Formula & Space group & System & Method & Remark & Result \\
\hline
Ge1 La1 Pt1 & Amm2, #38 & pair: Ge Pt & PET-MAD, in a cluster expansion on structures that the potential relaxed and DFT didn't & - & order–disorder T_c (MLIP cluster expansion) 2087 K; complete disordering temperature (MLIP-based cluster expansion) 2310 K; cluster-expansion antisite content at 1000 K based on a machine-learning force field 0.1 %; cluster-expansion ordering energy based on a machine-learned interatomic potential 115 meV/atom \\
Bi1 Br1 O2 Sr1 & Cmcm, #63 & pair: Bi Sr & PET-MAD, in a cluster expansion on structures that the potential relaxed and DFT didn't & - & order–disorder T_c (MLIP cluster expansion) 1254 K; complete disordering temperature (MLIP-based cluster expansion) 1366 K; cluster-expansion antisite content at 1000 K based on a machine-learning force field 0.9 %; cluster-expansion ordering energy based on a machine-learned interatomic potential 58 meV/atom \\
Eu2 O1 Sb2 Sr2 & I4/mmm, #139 & pair: Eu Sr & PET-OMATPES, in a cluster expansion on structures that the potential relaxed and DFT didn't & - & order–disorder T_c (MLIP cluster expansion) 1114 K; cluster-expansion antisite content at 1000 K based on a machine-learning force field 17.6 %; cluster-expansion ordering energy based on a machine-learned interatomic potential 38 meV/atom \\
FeSeS & P21/c & pair: S Se & PET-OMATPES, in a cluster expansion on structures that the potential relaxed and DFT didn't & - & order–disorder T_c (MLIP cluster expansion) 352 K; complete disordering temperature (MLIP-based cluster expansion) 364 K; cluster-expansion antisite content at 1000 K based on a machine-learning force field 50 %; cluster-expansion ordering energy based on a machine-learned interatomic potential 15 meV/atom \\
Bi2 Sn1 Te4 & R-3m, #166 & pair: Bi Sn & PET-MAD, in a cluster expansion on structures that the potential relaxed and DFT didn't & - & order–disorder T_c (MLIP cluster expansion) 374 K; complete disordering temperature (MLIP-based cluster expansion) 1392 K; cluster-expansion antisite content at 1000 K based on a machine-learning force field 56.5 %; cluster-expansion ordering energy based on a machine-learned interatomic potential 10 meV/atom \\
N2 Sc1 Zr1 & P4/mmm, #123 & pair: Sc Zr & PET-MAD, in a cluster expansion on structures that the potential relaxed and DFT didn't & - & order–disorder T_c (MLIP cluster expansion) 141 K; complete disordering temperature (MLIP-based cluster expansion) 144 K; cluster-expansion antisite content at 1000 K based on a machine-learning force field 50 %; cluster-expansion ordering energy based on a machine-learned interatomic potential 6 meV/atom \\
Co4 Mn1 Sc1 & F-43m, #216 & pair: Mn Sc & PET-OMATPES, in a cluster expansion on structures that the potential relaxed and DFT didn't & - & order–disorder T_c (MLIP cluster expansion) 1160 K; complete disordering temperature (MLIP-based cluster expansion) 1220 K; cluster-expansion antisite content at 1000 K based on a machine-learning force field 7.5 %; cluster-expansion ordering energy based on a machine-learned interatomic potential 26 meV/atom \\
Al2 Be10 C5 N2 & R3m, #160 & pair: C N & PET-MAD, in a cluster expansion on structures that the potential relaxed and DFT didn't & or higher & order–disorder T_c (MLIP cluster expansion) 4000 K; complete disordering temperature (MLIP-based cluster expansion) 4000 K \\
Ca6 Hg2 Mg1 & Immm, #71 & pair: Hg Mg & PET-MAD, in a cluster expansion on structures that the potential relaxed and DFT didn't & - & order–disorder T_c (MLIP cluster expansion) 1982 K; cluster-expansion antisite content at 1000 K based on a machine-learning force field 9.1 %; cluster-expansion ordering energy based on a machine-learned interatomic potential 37 meV/atom \\